First-principles data

monoclinic Mg₂Al (P2₁/m) by DFT-r2SCAN => min. NN distance for Al 2.754 Å
CdHfO3 (R-3) by DFT-r2SCAN => theoretical Eg 3.6 eV
AlGa3Sn4Se4 (Pm), on the lattice of AlGa3Sn4Te4 by r2SCAN+rVV10 => ⟨dNN⟩ 2.621 Å, ⟨dNN⟩ (Se site, 3-fold coordination) 2.627 Å
hexagonal IrSn₈ (P6̄2m) by PET-OMat-S (machine-learned potential) => lowest ω_opt(Γ) (< 0 if imaginary) 30.12 1/cm
tetragonal La₂Ni₄CuSi₃ (P4̄m2) by vdW-DF3-opt2 => theoretical Eg 0.0 eV
monoclinic Sn₄N₅ (C2/m) by MACE-MPA-0 (machine-learned potential) => lowest ω_opt(Γ) (< 0 if imaginary) 76.61 1/cm
monoclinic C₂₈H₂₀N₂O₂S₂ (P2₁/c) by PBEsol+D3(BJ) => theoretical smallest direct gap 1.325 eV
tetragonal Rh₃Ni₃Ru₂Al₈ (P4/mmm), P4/mmm-type order, 83% pairs of dissimilar atoms by DFT-r2SCAN => DOS near EF (about ±0.4 eV) 0.356 states/eV per atom, energy relative to the P4/mmm ordering with 50% unlike pairs 17.06 meV per atom
tetragonal ScAg₅As (P4/mmm), (001)-plane biaxial strain: +2%, cell clamped out of plane by DFT (LDA) => DOS near EF (about ±0.2 eV) 0.555 states/eV per atom, energy relative to the unstrained structure 9.203 meV per atom, mean biaxial stress (tension positive) 3.872 GPa
monoclinic CdGaSiN₃ (Cc) by DFT-HSE06 => theoretical Eg 2.9 eV
tetragonal Pd₂CoIn (P4/mmm) by DFT-PBEsol => magnetic moment 0.5 μ_B/atom
orthorhombic K₃TaSeTe₃ (Cmc2₁), Cm-type order, 39% pairs of dissimilar atoms by DFT-PBEsol => average volume per atom 36 Å³ per atom